Calculated properties

When the (001) face of ordered Cd<sub>0.5</sub>Hg<sub>0.5</sub>Te (Pnma, No. 62) (film 18.0 angstroms in thickness) is calculated with PET-MAD-S 1.6 (machine-learned potential), the surface energy γ is 0.04 J/m^2.

When the (001) face of Ag<sub>2</sub>Al (P4/nmm, No. 129) (film 12.0 angstroms in thickness) is calculated with AM05 (remark: doubtful: it includes the strain energy of another functional's geometry), the surface energy γ is 1.42 J/m^2.

We ran r²SCAN on the (10-11) surface of Mn2Bi3 (R-3c) (8.5 Å film) and found that its surface energy γ is 0.56 J/m^2.

We ran r²SCAN on the (10-10) face of MoVC<sub>2</sub> (P-3m1, No. 164) (film 7.4 angstroms in thickness) and found that its surface energy γ is 2.16 J/m^2.

When the (100) surface of CoNi3 (Imm2) (4.9 Å film) is calculated with PET-OMat-S (machine-learned potential), the surface energy γ is 2.46 J/m^2.

We ran PBEsol on the (010) face of Zr<sub>3</sub>Ir<sub>2</sub>NiZnAl<sub>2</sub> (Amm2, No. 38) (film 12.2 angstroms in thickness) and found that its surface energy γ is 2.36 J/m^2.

We ran r2SCAN+SOC on the (11-20) face of Hf<sub>4</sub>AuGeN<sub>2</sub> (P-6m2, No. 187) (film 8.0 angstroms in thickness) (remark: doubtful: it includes the strain energy of another functional's geometry) and found that its surface energy γ is 1.87 J/m^2.

When the (101) face of Ti<sub>4</sub>CoGe<sub>3</sub> (I4/mcm, No. 140) (film 4.4 angstroms in thickness) is calculated with HISS (remark: doubtful: it includes the strain energy of another functional's geometry), the surface energy γ is 1.84 J/m^2.

When the (100) face of TiAu<sub>4</sub> (I4/m, No. 87) (film 9.7 angstroms in thickness) is calculated with HSE06 (remark: doubtful: it includes the strain energy of another functional's geometry), the surface energy γ is 1.71 J/m^2.

When the (010) surface of TaW2Mo (Imm2) (6.7 Å film) is calculated with r2SCAN+SOC, the surface energy γ is 3.37 J/m^2.

We ran r²SCAN on the (001) surface of MgHf2O5 (Cmcm) (10.4 Å film) and found that its surface energy γ is 1.93 J/m^2.

We ran HSE06 on the (100) face of LuZnSn<sub>2</sub> (P4/nmm, No. 129) (film 6.4 angstroms in thickness) (remark: doubtful: it includes the strain energy of another functional's geometry) and found that its surface energy γ is 1.00 J/m^2.

When the (110) face of MgPtPdAl (F-43m, No. 216) (film 17.4 angstroms in thickness) is calculated with MACE-MPA-0 (machine-learned potential), the surface energy γ is 1.04 J/m^2.

When the (100) surface of TaNbWSi6 (Fmm2) (4.6 Å film) is calculated with MACE-MPA-0 (machine-learned potential), the surface energy γ is 1.70 J/m^2.

We ran CHGNet 0.3.0 (machine-learned potential) on the (11-20) surface of LuTlS2 (R-3m) (7.7 Å film) and found that its surface energy γ is 0.43 J/m^2.

When the (110) face of SrMgLaIn (P4mm, No. 99) (film 11.1 angstroms in thickness) is calculated with HSE06 (remark: doubtful: it includes the strain energy of another functional's geometry), the surface energy γ is 0.65 J/m^2.